Computed values

When a substitutional phosphorus impurity at the sulfur site in monoclinic Cu<sub>2</sub>HgSnS<sub>2</sub>Se<sub>2</sub> (space group C2, no. 5) (1 in 8) is calculated with HSE06, the computed widest band gap in the vicinity of the Fermi level is 0.361 eV and the computed E<sub>LUMO</sub> − E<sub>HOMO</sub> is 0.000 eV.
We ran HSEsol on a thin (11-20)-oriented layer of Y<sub>2</sub>CF<sub>2</sub> (about 7 Å thick (on the ordered crystal's own axes), with Sc for the outermost Y) and found that its electron affinity χ is 1.81 eV.
When a (001)-oriented surface of YAP (YAlO<sub>3</sub>) (7.7 Å film) is calculated with PBEsol, the ionization potential (IP) is 6.33 eV.
When rhombohedral KLi<sub>2</sub>As (space group R-3m, no. 166) is calculated with HISS, the computed minimum direct band gap is 1.340 eV.